DFT results

2H-aluminium nitride, complex of Si substituting for Al and Zr substituting for Al, charge +1, spin 1/2, about C1 symmetry, nucleus: Al with 4 N at 1.87 to 1.92 Å, 2.99 Å from the atom with the most spin | HSE06 | quadrupole coupling eQVzz/h of ²⁷Al -3.91 MHz | field-gradient asymmetry η 0.44 | net spin on the atom (in its Voronoi cell) 0.013 electrons | net s spin on the atom (in its PAW sphere) 0.003 electrons | net d spin on the atom (in its PAW sphere) 0.004 electrons
alpha-aluminium oxide (R$\bar{3}$c), complex of Cl substituting for O and Y substituting for Al, charge +2, spin 1/2, about C1 symmetry, nucleus: Al with 6 O at 1.84 to 1.96 Å, 1.93 Å from the atom with the most spin | DD-PBE0 on HSE06 geometries | quadrupole coupling eQVzz/h of ²⁷Al 3.47 MHz | net spin on the atom (in its Voronoi cell) -0.002 electrons